## trigonal Ba2TeI2 (P-3m1)
r²SCAN+rVV10 results
formation energy: -2.0 eV per atom

## rhombohedral ordered ZnTe0.2Se0.8 (R3m)
DFT-r2SCAN results
formation energy: -0.8 eV per atom

## Ag0.75Cu2.25PS4 (Pmn2_1), random mixed crystal
DFT-r2SCAN results
formation energy: -0.3 eV per atom

## rhombohedral Na2SeI6 (R-3)
r²SCAN+rVV10 results
formation energy: -0.6 eV per atom

## copper molybdate-III
DFT-r2SCAN results
formation energy: -1.6 eV per atom
measured: formation enthalpy = -225 kcal/mol, or -1.63 eV/atom (298 K)

## Sr4Hf0.286Ti2.714O10 (I4/mmm), random mixed crystal
DFT-r2SCAN results
formation energy: -3.4 eV per atom

## rhombohedral Ca3Gd4O9 (R3)
DFT-r2SCAN results
formation energy: -3.4 eV per atom

## monoclinic Cu2SiS3
DFT-r2SCAN results
formation energy: -0.6 eV per atom